GaSe, neutral Se-on-Ga antisite in a sheet, 64-atom cell by LDA → net magnetic moment of the simulation cell (spin only) 1 Bohr magnetons, largest local spin magnetic moment μ_spin 0.397 Bohr magnetons
Ga2InN3 in P-3m1, Cd substituting for In, 1 in 4 by rSCAN → net magnetic moment of the simulation cell (spin only) 1 Bohr magnetons, largest local spin magnetic moment μ_spin 0.085 Bohr magnetons
AgInFe4O8 in I-4m2, neutral O vacancy (V_O) (next to 1 Ag and 3 Fe), supercell size: 28 atoms by WC (remark: doubtful: the moment doesn't fit the electron count, so bands are partly filled on this k-mesh) → net magnetic moment of the simulation cell (spin only) 2.486 Bohr magnetons, largest local spin magnetic moment μ_spin 3.733 Bohr magnetons
WMoS2Se2 in P-6m2, Sb substitutional on W (Sb_W), x_Sb = 25% by LDA (remark: doubtful) → net magnetic moment of the simulation cell (spin only) 0.183 Bohr magnetons, largest local spin magnetic moment μ_spin 0.048 Bohr magnetons
titanium dioxide in P3_121, P substitutional on O (P_O), site fraction 1/18 by r²SCAN+D3(BJ)-ATM → net magnetic moment of the simulation cell (spin only) 1 Bohr magnetons, largest local spin magnetic moment μ_spin 0.408 Bohr magnetons
BiSb3Se3Te3 in Cm, neutral Sb on the Se site (Sb_Se) (next to 3 Bi and 3 Sb), supercell size: 30 atoms by PBE0 (remark: doubtful) → net magnetic moment of the simulation cell (spin only) 0.000 Bohr magnetons, largest local spin magnetic moment μ_spin 0.000 Bohr magnetons
M'-yttrium tantalate in P2/c, neutral Y on the Ta site (Y_Ta), supercell size: 24 atoms by PBEsol → net magnetic moment of the simulation cell (spin only) 2 Bohr magnetons, largest local spin magnetic moment μ_spin 0.410 Bohr magnetons
Cd2Cl3Br in P3m1, O substitutional on Br (O_Br), site fraction 1/4 by PBE+D3(BJ) → net magnetic moment of the simulation cell (spin only) 1 Bohr magnetons, largest local spin magnetic moment μ_spin 0.789 Bohr magnetons
Na6PbO5 in I4mm, Cd substitutional on Na (Cd_Na) (4-fold site), x_Cd = 16.7% by PBE (remark: doubtful) → net magnetic moment of the simulation cell (spin only) 0.352 Bohr magnetons, largest local spin magnetic moment μ_spin 0.061 Bohr magnetons
Cu2InGaO4 in P-3m1, neutral In vacancy (V_In), supercell size: 32 atoms by PBEsol → net magnetic moment of the simulation cell (spin only) 2.999 Bohr magnetons, largest local spin magnetic moment μ_spin 0.223 Bohr magnetons
LuBi2O4Cl in P4/mmm, neutral native Bi interstitial (Bi_i), supercell size: 32 atoms by PBE+D4 → net magnetic moment of the simulation cell (spin only) 0.999 Bohr magnetons, largest local spin magnetic moment μ_spin 0.771 Bohr magnetons
SnAsSe3, Ga substituting for Sn in a sheet, 1 in 6 by PBE (remark: doubtful) → net magnetic moment of the simulation cell (spin only) 0.500 Bohr magnetons, largest local spin magnetic moment μ_spin 0.054 Bohr magnetons